Compound & Symmetry & Case & Theory & Result \\
\hline
anti-ThCr2Si2-type BiLa$_2$O$_2$ & - & +3.38% [001]/[100] shear strain & HSE06 & density of states within about 0.2 eV of the Fermi level 0.126 states/eV per atom; energy relative to the unstrained cell 1.870 meV/atom; shear stress 0.753 GPa \\
YBaB$_2$O$_6$ & R$\bar{3}$ & same cell size and shape as BaScB$_2$O$_6$ & PBEsol+SOC & density of states within about 0.2 eV of the Fermi level 0.786 states/eV per atom \\
Pd$_2$CuV & I$\bar{4}$m2 & - & PBEsol & density of states within about 0.2 eV of the Fermi level 0.787 states/eV per atom; mean Fermi velocity 2.827 10⁵ m/s; spin polarisation near the Fermi level 50.39 %; shear modulus (Hill average) 75.49 GPa; Young's modulus (Hill average) 201.0 GPa; elastic constant C11 257.6 GPa \\
TaAu & P4/mmm & - & TPSS & density of states within about 0.2 eV of the Fermi level 0.702 states/eV per atom; mean Fermi velocity 6.066 10⁵ m/s \\
2H-TaS2 & P63/mmc & +3% biaxial strain in the (0001) plane, other dimensions held & rev-vdW-DF2 & density of states within about 0.2 eV of the Fermi level 0.884 states/eV per atom; energy relative to the unstrained cell 28.29 meV/atom; mean in-plane stress, positive in tension 7.497 GPa \\
Au$_2$SrGeS$_2$Se$_2$ & C2 & same cell size and shape as SrAg$_2$GeS$_2$Se$_2$ & PBEsol & density of states within about 0.2 eV of the Fermi level 0.071 states/eV per atom \\
AgCuHf & I4mm & same cell size and shape as HfAuAg & r2SCAN & density of states within about 0.2 eV of the Fermi level 0.553 states/eV per atom; mean Fermi velocity 2.435 10⁵ m/s; Drude plasma energy (mean over directions) 2.641 eV; Drude plasma energy (in the basal plane) 2.760 eV; Drude plasma energy (along c) 2.383 eV; resistivity times mean free path, ρλ (mean over directions) 23.40 10⁻¹⁶ Ω m² \\
CsCl-type InPd & - & +1.6% [110] uniaxial strain, lateral dimensions fixed & PBEsol & density of states within about 0.2 eV of the Fermi level 0.358 states/eV per atom; mean Fermi velocity 9.778 10⁵ m/s; energy relative to the unstrained cell 2.397 meV/atom; uniaxial stress, positive in tension 2.889 GPa \\